## rhombohedral Mg4 N8 Ta3 Zn1 (R-3m)
DFT-r2SCAN results
absorption cross section per particle volume (C_abs/V) for a small sphere immersed in water, 400 to 700 nm: 4.9 μm²/μm³
absorption cross section per particle volume (C_abs/V) for a small sphere immersed in water, 700 to 1350 nm: 11 μm²/μm³